1. cubic Li3S4Sb (P-43m, No. 215), (001) biaxial strain, ε∥ = +1%, ε⊥ = 0: HISS computed direct band gap 2.965 eV
2. orthorhombic CSi7 (Pmm2, No. 25), uniaxial [100] strain of -2.4%: r2SCAN longest Si–X distance (X = first-shell neighbor) 2.400 Å, mean strain normal to the load axis 0.420 %
3. tetragonal Cd2SeTe (I-42d, No. 122), pressurized to 2 GPa: r2SCAN wavenumber of the lowest-lying optical phonon at the Brillouin zone centre (negative if imaginary) 32.84 cm⁻¹
4. Bi3SbTe6 (Pm): r2SCAN+D3(BJ) maximum zone-centre vibrational frequency of the computational cell 156.1 cm⁻¹, mixing enthalpy with respect to R-3m Sb2Te3 and R-3m Bi2Te3 1.624 meV per atom